DFT results

| crystal | case | functional | result |
|---|---|---|---|
| clean (10-10) surface of AlN | recoil ejection of N from the surface, kick along the outward normal to the N atom, which has 4 N-Al bonds to the surface and lies 0.84 Å below the highest atom, 0.93 nm² cell at 0 K, one trajectory after a recoil of 12.51 eV | r2SCAN molecular dynamics | local magnetic moment in the atomic spheres of the N at 4.18 fs 0.00 μB; local magnetic moment in the atomic spheres of the N at 8.67 fs 0.00 μB; local magnetic moment in the atomic spheres of the N at 12.77 fs 0.00 μB; local magnetic moment in the atomic spheres of the N at 18.54 fs 0.96 μB; local magnetic moment in the atomic spheres of the N at 25.34 fs 1.14 μB; local magnetic moment in the atomic spheres of the N at 32.28 fs 1.28 μB |
| bare β-Si3N4(10-10) | recoil ejection of N from the surface, kick along the outward normal to the N atom, which has 2 N-Si bonds to the surface and is outermost, 1.32 nm² cell at 0 K, one trajectory after a recoil of 10.2 eV | r2SCAN molecular dynamics | local magnetic moment in the atomic spheres of the N at 4.73 fs 0.00 μB; local magnetic moment in the atomic spheres of the N at 10.7 fs 1.12 μB; local magnetic moment in the atomic spheres of the N at 17.01 fs 1.39 μB; local magnetic moment in the atomic spheres of the N at 25.98 fs 1.61 μB; local magnetic moment in the atomic spheres of the N at 36.37 fs 1.73 μB; local magnetic moment in the atomic spheres of the N at 48.01 fs 1.82 μB |